DFT results

Formula	Symmetry	Functional	Result
apatite-type Ba2La3Si3O12F	-	r2SCAN meta-GGA	electron effective mass along [001] 17 m0
C4H14CdCl4N2	P21/c	r2SCAN+rVV10	C46 -2.7 GPa